PET-MAD-S 1.6 (machine-learned potential) predicts that Rb4Na2PAs [P-6m2] has a lowest Γ-point phonon frequency excluding acoustic modes (imaginary reported as negative) of 49.58 cm-1. PET-OMat-S (machine-learned potential) gives tetragonal NbCu3 [P4/nmm] (lattice fixed to that of NbAu3) a lowest Γ-point phonon frequency excluding acoustic modes (imaginary reported as negative) of 34.96 cm-1. DFT-HSE06 gives monoclinic NaSe2F2 [C2/m] a lowest Γ-point phonon frequency excluding acoustic modes (imaginary reported as negative) of -115.3 cm-1. DFT-PBEsol gives Ag2CdSiSe4 [I-42m] (+1% uniaxial strain along [001], other dimensions held) a lowest Γ-point phonon frequency excluding acoustic modes (imaginary reported as negative) of 28.93 cm-1.